Compound  Case  Theory  Remark  Dissociation energy at 0 K [eV]
gas-phase dissociation Ga(NH2)(NHtBu)2⁺ → Ga(NH2)(NHtBu) + NHtBu⁺ (rearranged)  -  ωB97M-V//ωB97X-D3(BJ)  not checked against measurements  0.89
gas-phase dissociation NbCl5(NHMe2)⁺ (in loosely held pieces) → NbCl4(NHMe2) + Cl⁺  -  ωB97M-V//ωB97X-D3(BJ)  not checked against measurements  6.85
gas-phase dissociation Hf(iPr)(NMe2)3⁻ → Hf(iPr)(NMe2)2⁻ + NMe2  -  ωB97M-V//ωB97X-D3(BJ)  not checked against measurements; the ion is at best metastable  3.43
gas-phase dissociation HfCp(NMe2)⁺ (rearranged) → HfCp + NMe2⁺ (rearranged)  -  ωB97M-V//ωB97X-D3(BJ)  not checked against measurements  4.07
gas-phase dissociation LaCl2(OSiMe3)⁻ → LaCl(OSiMe3) + Cl⁻  -  ωB97M-V//ωB97X-D3(BJ)  not checked against measurements  2.85
gas-phase dissociation ScCl2(NHtBu)⁻ → ScCl2⁻ + NHtBu  -  ωB97M-V//ωB97X-D3(BJ)  not checked against measurements  3.73
gas-phase dissociation PdF(acac)⁻ → PdF + acac⁻  acac: acetylacetonato  ωB97M-V//ωB97X-D3(BJ)  not checked against measurements  2.17
gas-phase dissociation Ta(CH2SiMe3)Cl4⁻ → Ta(CH2SiMe3)Cl3⁻ + Cl  -  ωB97M-V//ωB97X-D3(BJ)  not checked against measurements; a ground state's spin is unsure  4.66
the gas-phase dissociation LaH(tBu)2⁺ → La(tBu)2⁺ + H  -  ωB97M-V//ωB97X-D3(BJ)  not checked against measurements  1.32
gas-phase dissociation Sc(tBu)Cl2⁺ (rearranged) → Sc(tBu)Cl + Cl⁺  -  ωB97M-V//ωB97X-D3(BJ)  not checked against measurements  10.70
gas-phase dissociation TeMe(NEt2)⁺ → TeMe + NEt2⁺ (rearranged)  -  ωB97M-V//ωB97X-D3(BJ)  not checked against measurements; the ion is at best metastable  -0.28
gas-phase dissociation ScH(NMe2)2⁻ → ScH(NMe2)⁻ + NMe2  -  ωB97M-V//ωB97X-D3(BJ)  not checked against measurements  3.45
the gas-phase dissociation HfBr(NMe2)⁺ → HfBr + NMe2⁺ (rearranged)  -  ωB97M-V//ωB97X-D3(BJ)  not checked against measurements  3.20
gas-phase dissociation V(tBu)Cl3⁺ (rearranged) → VCl3 + tBu⁺  -  ωB97M-V//ωB97X-D3(BJ)  not checked against measurements  0.22
gas-phase dissociation Ti(NMe2)(OH)⁺ → Ti(OH) + NMe2⁺ (rearranged)  -  ωB97M-V//ωB97X-D3(BJ)  not checked against measurements; a ground state's spin is unsure  3.17
gas-phase dissociation SeH(NEt2)⁺ → Se(NEt2)⁺ + H  -  ωB97M-V//ωB97X-D3(BJ)  not checked against measurements; the ion is at best metastable  2.73